Simulation summary

## CdSnCl<sub>6</sub> (space group P312, No. 149)
PBEsol results
modulus of rigidity (Hill average): 14.24 GPa
aggregate Young's modulus Y (VRH): 37.36 GPa
C<sub>11</sub>: 49.81 GPa
C<sub>12</sub>: 22.26 GPa
C<sub>13</sub>: 23.95 GPa

## Sb4TeSe3I4 (space group P3m1)
PET-OMAD-S+D3(BJ) (machine-learned potential) results
modulus of rigidity (Hill average): 14.48 GPa
aggregate Young's modulus Y (VRH): 37.36 GPa
C<sub>11</sub>: 54.41 GPa
C<sub>12</sub>: 18.52 GPa
C<sub>13</sub>: 19.89 GPa
C<sub>33</sub>: 42.75 GPa